Simulation summary

At the r²SCAN level, Rb2PdC2 (P-3m1) shows a hole effective mass along c of 0.26 m0.
According to r²SCAN, MnSc2NpO8 (Cmmm) has a hole mass along the b-axis of 18 m0, an effective mass of holes in the a direction of 23 m0 and a hole effective mass along c of 32 m0.
According to r²SCAN+rVV10, Tl2InGaTe4 (I-42m) has an effective mass of holes in the a–b plane of 0.32 m0 and a hole effective mass along c of 2.1 m0.
At the r²SCAN+rVV10 level, C16H14O4S (P-1) shows a hole eff. mass (6° from [01−1]) of 2.8 m0 and a hole eff. mass (14° from [011]) of 34 m0.
According to r²SCAN+rVV10, BaPb2SnBr8 (P2/m) has a hole eff. mass (10° from [101]) of 0.60 m0, a hole mass along the b-axis of 0.83 m0 and a hole eff. mass (10° from [10−1]) of 2.4 m0.
At the r²SCAN+rVV10 level, CaAl2Se4 (Cccm) shows a hole mass along the b-axis of 0.43 m0, a hole effective mass along c of 0.92 m0 and an effective mass of holes in the a direction of 1.3 m0.
At the r²SCAN level, Y3MgAlS7 (P63) shows an effective mass of holes in the a–b plane of 0.93 m0 and a hole effective mass along c of 1.7 m0.
According to r²SCAN+U, BaMn2(PO4)2 (C2) has an effective mass of holes in the a direction of 5.0 m0 and a hole mass along the b-axis of 9.3 m0.
At the r²SCAN level, RaCeN2 (P63/mmc) shows an effective mass of holes in the a–b plane of 1.1 m0 and a hole effective mass along c of 1.0 m0.
According to r²SCAN+rVV10, BiGaCl4 (C2/c) has a hole effective mass at 3 degrees from the direction perpendicular to the bc plane of 3.2 m0, a hole mass along the b-axis of 4.2 m0 and a valence-band hole effective mass at an angle of 3° to c of 5.2 m0.
According to r²SCAN+rVV10, BaPb2Se3 (Immm) has a hole mass along the b-axis of 0.24 m0, an effective mass of holes in the a direction of 0.53 m0 and a hole effective mass along c of 0.56 m0.
At the r²SCAN level, Cs2PO3F (Pnma) shows a hole mass along the b-axis of 6.8 m0 and a hole effective mass along c of 14 m0.
According to r²SCAN+U, MnSb2O6Te (C2/c) has a hole mass along the b-axis of 6.3 m0.
At the r²SCAN+rVV10 level, KNaCd2Br6 (R3) shows an effective mass of holes in the a–b plane of 2.8 m0 and a hole effective mass along c of 1.4 m0.
At the r²SCAN level, K2Pt(NO2)3Cl3 (P21/m) shows a valence-band hole effective mass at an angle of 5° to c of 12 m0, a hole mass along the b-axis of 13 m0 and a hole effective mass at 5 degrees from the direction perpendicular to the bc plane of 31 m0.
According to r²SCAN+rVV10, C8H12CdN6O4S2 (P21/c) has an effective mass of holes in the a direction of 3.2 m0 and a hole mass along the b-axis of 3.7 m0.